First-principles data

Crystal	Space group	Case	Method	Absorption coefficient at 490 nm [per μm]	Limiting solar efficiency of a film 500 nm thick [%]	Electronic permittivity by independent particles
LiLuMg18Se16S4	P3m1	gap: G0W0, wavelength: 490, thickness: 500	r2SCAN with independent particles and G0W0's gap	0.46	3.1	5.13